Simulation summary

Ca2 La2 Li12 Te3(001) surface [#129] | DFT-PBEsol | surface energy: 0.38 J/m²
Ba2 Cu1 Ni2(001) surface [#8] | DFT-r2SCAN | surface energy: 0.27 J/m²
Ba1 Cu2 K1 Sb2(010) surface [#58] | r2SCAN+rVV10 | surface energy: 0.78 J/m²
Nb6C5H(131) surface [#12] | DFT-r2SCAN | surface energy: 1.69 J/m²
Au1 Ga1 Mg1(110) surface [#62] | DFT-r2SCAN | surface energy: 0.91 J/m²
Al1 Hf1 In1 Si4 Y3(001) surface [#6] | DFT-r2SCAN | surface energy: 0.96 J/m²
Sb2 Zn1(103) surface [#141] | DFT-r2SCAN | surface energy: 0.46 J/m²
ScCuAl4 [P4/mmm], (100) surface | DFT-r2SCAN | surface energy: 1.39 J/m²
Al4 Fe3 Si1(001) surface [#123], without spin polarization | DFT-PBEsol | surface energy: 1.55 J/m²
Cd1 In1(112) surface [#123] | r2SCAN+rVV10 | surface energy: 0.61 J/m²
Sb2O(SO4)2 [C2], (100) surface | DFT-PBEsol | surface energy: 0.22 J/m²
Bi2 Te4 V1(0001) surface [#166] | r2SCAN+rVV10 | surface energy: 0.15 J/m²
Al5 Ga2 P5 S3(110) surface [#26] | DFT-r2SCAN | surface energy: 0.70 J/m²
monoclinic MoO2 [P21/c], (011) surface | DFT-r2SCAN | surface energy: 1.65 J/m²
B4 Sc1 Ta1(011) surface [#71] | DFT-r2SCAN | surface energy: 2.88 J/m²
In1 Sn4(0001) surface [#191] | DFT-r2SCAN | surface energy: 0.43 J/m²
Pd5Au2O8 [P-1], (103) surface | DFT-r2SCAN | surface energy: 0.92 J/m²
Pd1 S1 Se1(100) surface [#29] | r2SCAN+rVV10 | surface energy: 0.23 J/m²
LiGaGeSi4As2 [P3m1], (0001) surface | r2SCAN+rVV10 | surface energy: 0.34 J/m²
Pt2InAs [P-6m2], (21-30) surface | r2SCAN+rVV10 | surface energy: 1.28 J/m²
Zn3TeO6 [R-3], (12-32) surface | DFT-r2SCAN | surface energy: 1.05 J/m²
C1 S1 Y2(101) surface [#12] | DFT-r2SCAN | surface energy: 0.86 J/m²
Pb2 Pd3 Sb1(21-30) surface [#194] | DFT-PBEsol | surface energy: 0.91 J/m²
Cd2 K1 La1 S2 Te2(11-20) surface [#164] | r2SCAN+rVV10 | surface energy: 0.53 J/m²